When a neutral indium interstitial in tetragonal AlInLa14 (No. 123) (supercell of 32 atoms) is calculated with vdW-DF-cx, the density of states within about 0.4 eV of the Fermi level is 1.349 states/eV per atom.
When neutral interstitial hydrogen in tetragonal Ca2MnPd9 (No. 123) (supercell of 24 atoms) is calculated with DFT-r2SCAN, the density of states within about 0.4 eV of the Fermi level is 0.653 states/eV per atom, the spin polarisation near the Fermi level is -9.86 %, the net spin moment of the cell is 10.12 μB and the largest spin moment on one atom is 4.271 μB.
We ran DFT-PBEsol on tetragonal Al4AuFe2Rh5 (No. 139) and found that its density of states within about 0.4 eV of the Fermi level is 0.549 states/eV per atom, its spin polarisation near the Fermi level is -32.21 % and its largest spin moment on one atom is 3.029 μB.
We ran DFT-PBEsol on a neutral nitrogen-on-molybdenum antisite defect in hexagonal HfMoN2 (No. 187) (supercell of 32 atoms) and found that its density of states within about 0.4 eV of the Fermi level is 0.390 states/eV per atom.
We ran r2SCAN+SOC on a tantalum-on-niobium substitution in monoclinic Nb2O3 (No. 15) (25% Ta doping) and found that its density of states within about 0.4 eV of the Fermi level is 0.236 states/eV per atom.
We ran DFT-PBEsol on a neutral silver monovacancy in tetragonal AgIn3Ti4 (No. 139) (supercell of 32 atoms) and found that its density of states within about 0.4 eV of the Fermi level is 1.065 states/eV per atom.
We ran DFT-HSE06 on monoclinic O6ScSr2Ti (No. 12) and found that its density of states within about 0.4 eV of the Fermi level is 0.264 states/eV per atom, its spin polarisation near the Fermi level is -94.66 % and its largest spin moment on one atom is 0.194 μB.
We ran N12 on Ti2TaNbO8 (Cm) and found that its density of states within about 0.4 eV of the Fermi level is 0.614 states/eV per atom.